{"compound": "Y2RhTe", "space_group": "#160", "method": "r2SCAN+rVV10", "Re ε_r at 633 nm wavelength": 6.1, "imaginary permittivity ε″ at 633 nm": 10}
{"compound": "LaPtAl2Si", "space_group": "I4mm", "method": "r²SCAN", "Re ε_r at 633 nm wavelength": 3.5, "imaginary permittivity ε″ at 633 nm": 22}
{"compound": "L12 ThRh3", "method": "r²SCAN", "Re ε_r at 633 nm wavelength": -16, "imaginary permittivity ε″ at 633 nm": 18}
{"compound": "La2Pt5Zn5", "space_group": "#47", "method": "r²SCAN", "Re ε_r at 633 nm wavelength": -7.3, "imaginary permittivity ε″ at 633 nm": 13}
{"compound": "YAgIn2", "space_group": "#123", "method": "r²SCAN", "Re ε_r at 633 nm wavelength": -5.0, "imaginary permittivity ε″ at 633 nm": 23}
{"compound": "BaSrCuGe2Si", "space_group": "#69", "method": "r²SCAN", "Re ε_r at 633 nm wavelength": 9.0, "imaginary permittivity ε″ at 633 nm": 15}
{"compound": "YMg5Ir", "space_group": "Cmcm", "method": "r²SCAN", "Re ε_r at 633 nm wavelength": -11, "imaginary permittivity ε″ at 633 nm": 16}
{"compound": "La2Ir4GeSb3", "space_group": "P-4m2", "method": "r²SCAN", "Re ε_r at 633 nm wavelength": 3.0, "imaginary permittivity ε″ at 633 nm": 13}
{"compound": "GdPd2Ge2", "space_group": "#139", "method": "r²SCAN", "Re ε_r at 633 nm wavelength": -3.9, "imaginary permittivity ε″ at 633 nm": 9.4}
{"compound": "fcc zirconium", "method": "r²SCAN", "Re ε_r at 633 nm wavelength": -5.5, "imaginary permittivity ε″ at 633 nm": 18}
{"compound": "Sc4AsP2Se", "space_group": "#10", "method": "r²SCAN", "Re ε_r at 633 nm wavelength": 8.6, "imaginary permittivity ε″ at 633 nm": 8.7}
{"compound": "Zr2Pt3Si4", "space_group": "#64", "method": "r²SCAN", "Re ε_r at 633 nm wavelength": 5.9, "imaginary permittivity ε″ at 633 nm": 23}
{"compound": "IrAgZn6", "space_group": "#25", "method": "r²SCAN", "Re ε_r at 633 nm wavelength": -6.3, "imaginary permittivity ε″ at 633 nm": 17}
{"compound": "LaIrAl2", "space_group": "#63", "method": "r²SCAN", "Re ε_r at 633 nm wavelength": -1.9, "imaginary permittivity ε″ at 633 nm": 17}
{"compound": "La2MgAlO6", "space_group": "#148", "method": "r²SCAN", "Re ε_r at 633 nm wavelength": 1.8, "imaginary permittivity ε″ at 633 nm": 0.64}
{"compound": "Nb4CoGa", "space_group": "#124", "method": "r²SCAN", "Re ε_r at 633 nm wavelength": -0.77, "imaginary permittivity ε″ at 633 nm": 32}
{"compound": "ScAuAl", "space_group": "#62", "method": "r²SCAN", "Re ε_r at 633 nm wavelength": 0.22, "imaginary permittivity ε″ at 633 nm": 18}
{"compound": "Ta6MnSn2", "space_group": "#189", "method": "r²SCAN", "Re ε_r at 633 nm wavelength": 5.1, "imaginary permittivity ε″ at 633 nm": 25}
{"compound": "NiPdTe3", "space_group": "#36", "method": "r²SCAN", "Re ε_r at 633 nm wavelength": -9.5, "imaginary permittivity ε″ at 633 nm": 19}
{"compound": "TbNi12B6", "space_group": "#166", "method": "r²SCAN", "Re ε_r at 633 nm wavelength": -5.4, "imaginary permittivity ε″ at 633 nm": 17}
{"compound": "Y3Cu2In4", "space_group": "#12", "method": "r²SCAN", "Re ε_r at 633 nm wavelength": -1.3, "imaginary permittivity ε″ at 633 nm": 14}
{"compound": "La2C2O", "space_group": "C2/c", "method": "r²SCAN", "Re ε_r at 633 nm wavelength": 1.6, "imaginary permittivity ε″ at 633 nm": 6.2}
{"compound": "YMgZnAl", "space_group": "#216", "method": "r²SCAN", "Re ε_r at 633 nm wavelength": 8.5, "imaginary permittivity ε″ at 633 nm": 15}
{"compound": "MgAg2Al", "space_group": "#225", "method": "r²SCAN", "Re ε_r at 633 nm wavelength": 5.7, "imaginary permittivity ε″ at 633 nm": 29}